DFT results

| Formula | measured | Functional | Remark | Theoretical E$_{g}$ [eV] |
|---|---|---|---|---|
| paramontroseite VO$_{2}$ | VO2 (monoclinic): band gap 0.7 eV (semiconducting phase below 68 C) | HSE06 hybrid DFT | doubtful | 0.8 |